Simulation summary

HSE06-D3(BJ)//r2SCAN+rVV10 predicts that the reaction O-SiCl3* + H → O-SiCl2* + HCl (ligand's removal by a hydrogen atom; following O-H* + SiCl4 → O-SiCl3* + HCl; the grafted Si is bonded to one O of the surface) on OH-terminated α-cristobalite SiO2(101), 4.9 single SiOH/nm² (1.63 nm² cell) (remark: not checked against measurements) has an Ea from the adsorbed state of 0.68 eV, an ETS relative to separated reactants of 0.64 eV, a barrier for the back reaction of the adsorbed products of 0.66 eV and an effective energy barrier including the desorption step (largest climb from any state to any later state) of 0.68 eV.